HSE gives a native O interstitial in m-hafnium(IV) oxide (charge +1, spin 1/2, about C1 symmetry, nucleus: Hf with 8 O at 2.08 to 2.28 Å, 2.17 Å from the atom with the most spin) (remark: the isotropic part lacks core polarization) a hafnium-177 hyperfine interaction tensor eigenvalue closest to zero of -15.9 MHz, a ¹⁷⁷Hf principal hyperfine coupling constant (middle by magnitude) of -16.6 MHz and a largest-magnitude principal value of the ¹⁷⁷Hf hyperfine tensor of -17.6 MHz.